First-principles data

crystal & system & functional & displacement of In from the lattice site in charge state +1 [Å] \\
\hline
cubic TiSrO3 & In substituting for Ti & DD-RSH-CAM & 0.05 \\